DFT results

Formula & Case & Functional & Ta–F distance (bond broken in the reaction) [Å] & Mayer bond order for the tantalum–fluorine bond that undergoes cleavage in the reaction & Al–H distance (bond broken in the reaction) [Å] & Mayer bond order for the aluminum–hydrogen bond that undergoes cleavage in the reaction & Ta–H distance (bond formed in the reaction) [Å] & MBO of the Ta–H bond that forms in the reaction \\
\hline
pre-reaction complex of the gas-phase ligand exchange TaH3F2 + AlH3 → TaH4F + AlH2F & spin multiplicity 1 & ωB97X-D3(BJ) & 1.86 & 1.07 & 1.70 & 0.44 & 1.92 & 0.50 \\